TiN(100) (clean surface), surface Ti atom (bonded to 5 N, and to Cl of the adsorbate; 0.1 Å below the adsorbate-free surface's top heavy atom; one of 3 alike) beside reacted Si(nPr)Cl3 (split into C3H7Cl2Si (on Ti) and Cl (on Ti)), coverage 0.86 × 10¹⁴ cm⁻² by r2SCAN+rVV10 (remark: other products may be lower) → shortest bond length Ti-N 2.05 Å, longest bond length Ti-N 2.13 Å, bond length Ti-Cl (to the adsorbate) 2.74 Å